First-principles data

## PtCl2(CO)2 adsorbed on Si-terminated PtSi(011) (axes b < a < c) precovered with 3.8 N(CH3)2 per nm², periodic surface cell of 1.58 square nanometres
rev-vdW-DF2 results
remark: an adsorbed state may be short-lived; it may split as it lands
smallest bond length between C of the adsorbate and Si of the surface: 1.99 Å
smallest bond length between Cl of the adsorbate and Si of the surface: 2.27 Å
length of the longest Pt-C bond within the adsorbed species: 2.03 Å
length of the longest C-O bond within the adsorbed species: 1.21 Å
length of the longest Pt-Cl bond within the adsorbed species: 2.43 Å

## HCO on Si-precovered (15.3 nm⁻²) Ni-terminated δ-Ni2Si(100), b<a<c, periodic surface cell of 1.05 square nanometres
rev-vdW-DF2 results
smallest bond length between C of the adsorbate and Si of the surface: 1.95 Å
smallest bond length between O of the adsorbate and Si of the surface: 1.68 Å
intramolecular C–H bond length of the adsorbed species: 1.11 Å
intramolecular C–O bond length of the adsorbed species: 1.43 Å

## CH3CHCCHCCHCH adsorbed on Co/Si-terminated CoSi2(110)
rev-vdW-DF2 results
smallest bond length between C of the adsorbate and Si of the surface: 1.88 Å
smallest bond length between C of the adsorbate and Co of the surface: 2.06 Å
maximum C–C bond distance in the adsorbate: 1.51 Å

## C2H4/β-Si3N4(0001) (clean surface), molecular adsorption, coverage 0.67 nm⁻²
r²SCAN+rVV10 results
remark: the surface is metastable, as it has a lower form
shortest C_ads–Si_surf bond distance: 1.89 Å
shortest C_ads–N_surf bond distance: 1.50 Å
largest change in d(C–C) from the free to the adsorbed molecule: 0.207 Å
largest change in carbon-hydrogen bond length on adsorption: 0.012 Å

## HCO adsorbed on Si-terminated Mo3Si(110) precovered with 11.1 C per nm², 1.35 nm² cell
rev-vdW-DF2 results
remark: the surface itself rearranges; the layer rearranges into a lower form than its reference; the layer has a lower arrangement that the search missed; may include a further rebuilding of the surface
smallest bond length between C of the adsorbate and Si of the surface: 2.00 Å
smallest bond length between C of the adsorbate and Mo of the surface: 2.24 Å
smallest bond length between O of the adsorbate and Si of the surface: 1.70 Å
intramolecular C–H bond length of the adsorbed species: 1.10 Å
intramolecular C–O bond length of the adsorbed species: 1.44 Å

## Ru(hfac)2(CO)2 adsorbed on Ru(0001) precovered with 12.6 Si per nm², 1.59 nm² cell, hfac: hexafluoroacetylacetonate
rev-vdW-DF2 results
remark: an adsorbed state may be short-lived; the layer has a lower arrangement that the search missed; the search may have missed a lower arrangement of the layer
smallest bond length between C of the adsorbate and Si of the surface: 1.98 Å
smallest bond length between O of the adsorbate and Si of the surface: 1.67 Å
length of the longest Ru-C bond within the adsorbed species: 2.02 Å
length of the longest C-O bond within the adsorbed species: 1.44 Å
length of the longest Ru-O bond within the adsorbed species: 2.13 Å
maximum C–C bond distance in the adsorbate: 1.54 Å